DFT results

H-covered diamond(001)-2×1, neutral Al atom on C's site, 1.01 nm² cell
functional: r2SCAN+rVV10
remark: this method missed its lab check
ΔE_seg (L9 → L2), <0 favourable: -3.47 eV
layer-9-to-layer-3 segregation energy, inter-row position, negative values favour segregation: -2.48 eV
energy change on moving the atom from the ninth to the fourth layer, between dimer rows: -1.41 eV
energy change on moving the atom from the ninth to the fourth layer, beneath a dimer row: 1.07 eV
sixth-layer segregation energy, referenced to the ninth layer, negative if favourable: -0.03 eV
9th-layer-to-top-layer segregation energy with that site's H lost as gas-phase ½ H2, negative meaning favourable: -3.87 eV